Simulation summary

We ran r2SCAN+U on MnNbVO6 (Cm, monoclinic) and found that its elastic constant (C46) is -2.0 GPa.
When KIr4O8 (I4/m) is calculated with r²SCAN, the elastic constant (C16) is -19.5 GPa.
When La6RuRh2Pt (R3, rhombohedral) is calculated with r²SCAN, the elastic constant (C11) is 69.3 GPa, the elastic constant (C12) is 40.0 GPa, the elastic constant (C13) is 37.9 GPa, the elastic constant (C33) is 74.4 GPa, the elastic constant (C44) is 19.6 GPa and the elastic constant (C14) is -0.5 GPa.
When Sc3MgO (Pm, monoclinic) is calculated with r²SCAN, the elastic constant (C44) is 20.7 GPa, the elastic constant (C55) is 42.0 GPa, the elastic constant (C66) is 31.9 GPa, the elastic constant (C15) is 5.6 GPa, the elastic constant (C25) is 2.5 GPa and the elastic constant (C35) is 4.2 GPa.
We ran r2SCAN+U on Zr15VO32 (P1) and found that its elastic constant (C24) is 32.4 GPa, its elastic constant (C25) is 3.4 GPa, its elastic constant (C26) is 4.5 GPa, its elastic constant (C34) is -13.9 GPa, its elastic constant (C35) is 6.5 GPa and its elastic constant (C36) is 3.1 GPa.
We ran r2SCAN+U on Pr2NiO4 (I4/mmm, tetragonal) and found that its elastic constant (C11) is 319 GPa, its elastic constant (C12) is 59.6 GPa, its elastic constant (C13) is 108 GPa, its elastic constant (C33) is 316 GPa, its elastic constant (C44) is 73.7 GPa and its elastic constant (C66) is 58.3 GPa.
When BaCu2Zn2 (C2/c) is calculated with r²SCAN, the elastic constant (C44) is 27.1 GPa, the elastic constant (C55) is 18.9 GPa, the elastic constant (C66) is 14.3 GPa, the elastic constant (C15) is 5.7 GPa, the elastic constant (C25) is 12.3 GPa and the elastic constant (C35) is 7.0 GPa.
When RbCu2VS4 (Ama2, orthorhombic) is calculated with r²SCAN, the elastic constant (C44) is 14.3 GPa, the elastic constant (C55) is 11.9 GPa and the elastic constant (C66) is 5.3 GPa.
When La8Ge5Se (I-4) is calculated with r²SCAN, the elastic constant (C16) is 0.1 GPa.
We ran r²SCAN on Ba3PdAg (Cmcm, orthorhombic) and found that its elastic constant (C44) is 0.2 GPa, its elastic constant (C55) is 7.2 GPa and its elastic constant (C66) is 14.9 GPa.
We ran r2SCAN+U on La2Mn2O7 (Fd-3m, cubic) and found that its elastic constant (C11) is 278 GPa, its elastic constant (C12) is 126 GPa and its elastic constant (C44) is 105 GPa.
We ran r²SCAN on TiW5Cr6 (Immm) and found that its elastic constant (C11) is 413 GPa, its elastic constant (C12) is 152 GPa, its elastic constant (C13) is 224 GPa, its elastic constant (C22) is 481 GPa, its elastic constant (C23) is 154 GPa and its elastic constant (C33) is 413 GPa.
When Fe2Ni2Cu (C2/m, monoclinic) is calculated with r²SCAN, the elastic constant (C11) is 302 GPa, the elastic constant (C12) is 174 GPa, the elastic constant (C13) is 108 GPa, the elastic constant (C22) is 232 GPa, the elastic constant (C23) is 143 GPa and the elastic constant (C33) is 291 GPa.
We ran r²SCAN on TiPtIn2 (Cmcm, orthorhombic) and found that its elastic constant (C11) is 218 GPa, its elastic constant (C12) is 54.7 GPa, its elastic constant (C13) is 109 GPa, its elastic constant (C22) is 100 GPa, its elastic constant (C23) is 87.1 GPa and its elastic constant (C33) is 139 GPa.
When Bi4Te3Se3 (Cm, monoclinic) is calculated with r2SCAN+rVV10, the elastic constant (C44) is 30.4 GPa, the elastic constant (C55) is 18.7 GPa, the elastic constant (C66) is 15.1 GPa, the elastic constant (C15) is -2.3 GPa, the elastic constant (C25) is 8.3 GPa and the elastic constant (C35) is -11.0 GPa.
When Zn4MnSe5 (I-4, tetragonal) is calculated with r2SCAN+rVV10, the elastic constant (C11) is 92.6 GPa, the elastic constant (C12) is 47.7 GPa, the elastic constant (C13) is 54.7 GPa, the elastic constant (C33) is 86.1 GPa, the elastic constant (C44) is 35.3 GPa and the elastic constant (C66) is 28.3 GPa.
We ran r²SCAN on CaGaB3O7 (Cmme, orthorhombic) and found that its elastic constant (C11) is 336 GPa, its elastic constant (C12) is 117 GPa, its elastic constant (C13) is 70.4 GPa, its elastic constant (C22) is 461 GPa, its elastic constant (C23) is 87.7 GPa and its elastic constant (C33) is 405 GPa.
When cobalt metavanadate (C2/c, monoclinic) is calculated with r2SCAN+U, the elastic constant (C46) is -5.2 GPa.
When BiInS2 (P2_1/m, monoclinic) is calculated with r2SCAN+rVV10, the elastic constant (C44) is 3.9 GPa, the elastic constant (C55) is 6.9 GPa, the elastic constant (C66) is 27.7 GPa, the elastic constant (C15) is -4.2 GPa, the elastic constant (C25) is -0.5 GPa and the elastic constant (C35) is -14.8 GPa.
When Y3Mg2Au3Zn (Amm2, orthorhombic) is calculated with r²SCAN, the elastic constant (C44) is 27.7 GPa, the elastic constant (C55) is 40.5 GPa and the elastic constant (C66) is 42.1 GPa.
We ran r²SCAN on nickeline (NiAs) (P63/mmc) and found that its elastic constant (C11) is 223 GPa, its elastic constant (C12) is 131 GPa, its elastic constant (C13) is 98.0 GPa, its elastic constant (C33) is 239 GPa and its elastic constant (C44) is 63.7 GPa.
When C4H2N5O6Rb (Pc) is calculated with r2SCAN+rVV10, the elastic constant (C44) is 8.1 GPa, the elastic constant (C55) is 10.5 GPa, the elastic constant (C66) is 20.9 GPa, the elastic constant (C15) is 4.3 GPa, the elastic constant (C25) is 3.4 GPa and the elastic constant (C35) is 8.8 GPa.
We ran r2SCAN+rVV10 on orthorhombic antimony selenide and found that its elastic constant (C44) is 5.5 GPa, its elastic constant (C55) is 11.9 GPa and its elastic constant (C66) is 9.3 GPa.
We ran r²SCAN on Na2MgSi5O12 (P2/c) and found that its elastic constant (C11) is 271 GPa, its elastic constant (C12) is 66.9 GPa, its elastic constant (C13) is 64.4 GPa, its elastic constant (C22) is 222 GPa, its elastic constant (C23) is 85.4 GPa and its elastic constant (C33) is 260 GPa.
We ran r²SCAN on MnCu4 (I4/m, tetragonal) and found that its elastic constant (C11) is 201 GPa, its elastic constant (C12) is 101 GPa, its elastic constant (C13) is 127 GPa, its elastic constant (C33) is 177 GPa, its elastic constant (C44) is 98.8 GPa and its elastic constant (C66) is 68.9 GPa.
When C2H4BrN3 (P21/c) is calculated with r2SCAN+rVV10, the elastic constant (C46) is 1.4 GPa.
We ran r²SCAN on CaAuAl (Pnma, orthorhombic) and found that its elastic constant (C11) is 121 GPa, its elastic constant (C12) is 37.1 GPa, its elastic constant (C13) is 58.4 GPa, its elastic constant (C22) is 133 GPa, its elastic constant (C23) is 62.9 GPa and its elastic constant (C33) is 100 GPa.
We ran r²SCAN on Ca6Ag2N (P21/c) and found that its elastic constant (C44) is 23.3 GPa, its elastic constant (C55) is 15.7 GPa, its elastic constant (C66) is 14.6 GPa, its elastic constant (C15) is -0.9 GPa, its elastic constant (C25) is -3.4 GPa and its elastic constant (C35) is 0.8 GPa.
When EuPdZn (Pnma, orthorhombic) is calculated with r²SCAN, the elastic constant (C44) is 34.7 GPa, the elastic constant (C55) is 25.9 GPa and the elastic constant (C66) is 21.8 GPa.
We ran r²SCAN on Y3MgZn4 (R-3m, rhombohedral) and found that its elastic constant (C11) is 116 GPa, its elastic constant (C12) is 41.2 GPa, its elastic constant (C13) is 34.5 GPa, its elastic constant (C33) is 117 GPa, its elastic constant (C44) is 34.3 GPa and its elastic constant (C14) is -8.4 GPa.
We ran r2SCAN+rVV10 on CaLaAsSe (R3m, rhombohedral) and found that its elastic constant (C11) is 110 GPa, its elastic constant (C12) is 31.8 GPa, its elastic constant (C13) is 37.8 GPa, its elastic constant (C33) is 91.2 GPa, its elastic constant (C44) is 43.3 GPa and its elastic constant (C14) is 10.5 GPa.
When Sr2HfSe4 (Pbam) is calculated with r2SCAN+rVV10, the elastic constant (C44) is 31.0 GPa, the elastic constant (C55) is 33.8 GPa and the elastic constant (C66) is 29.9 GPa.